First-principles data

With r2SCAN+rVV10, we obtain for a CuPd(110) coating on Ta-terminated tungsten carbide-structured TaN(10−11) a work of separation of 4.37 J m-2, a work of adhesion W$_{ad}$ (at most 2γ_metal) of 3.90 J m-2, a contact angle of 0 ° and an interfacial separation of 2.22 Å.
Calculations on Fddd RuAl2(101) on Pbcm TlF(100) with r2SCAN+rVV10 yield a work of separation of 0.55 J m-2, a shortest nearest-neighbor distance across the interface of 2.74 Å and a dipole-induced potential shift at the interface of 1.27 eV.
Calculations on BeF$_{2}$(10-10) (P3$_{1}$21) on an InSe(0001) (P6$_{3}$/mmc) substrate with r2SCAN+rVV10 yield a work of separation of 0.20 J m-2, a shortest nearest-neighbor distance across the interface of 2.92 Å and a dipole-induced potential shift at the interface of 0.61 eV.
Calculations on Rh$_{2}$P(111) (Fm-3m) on a CaMg$_{2}$N$_{2}$(0001) (P-3m1) substrate with r2SCAN+rVV10 (remark: this method failed a lab check: work of separation) yield a work of separation of 1.47 J m-2.
Calculations on V$_{8}$N(100) (P4$_{2}$/mnm) on a Gd$_{2}$O$_{3}$(110) (Ia-3) substrate with r2SCAN+rVV10 (remark: this method failed a lab check: work of separation) yield a work of separation of 1.99 J m-2.
Calculations on CoPt(001) (P4/mmm) on a Ti$_{2}$C(100) (Fd-3m) substrate with r2SCAN+rVV10 yield a work of separation of 4.04 J m-2, a shortest nearest-neighbor distance across the interface of 2.17 Å and a contact potential difference Φ(film) − Φ(substrate) of 1.39 eV.
Calculations on Cu$_{6}$Sn$_{5}$(100) (C2/c) on a Pt(111) (Fm-3m) substrate with r2SCAN+rVV10 yield a work of separation of 3.24 J m-2, a shortest nearest-neighbor distance across the interface of 2.50 Å and a contact potential difference Φ(film) − Φ(substrate) of -1.22 eV.
With r2SCAN+rVV10, we obtain for TaB$_{2}$(0001) (P6/mmm) on a Ta$_{2}$N(0001) (P-31m) substrate a work of separation of 7.39 J m-2, a shortest nearest-neighbor distance across the interface of 2.36 Å and a contact potential difference Φ(film) − Φ(substrate) of 1.44 eV.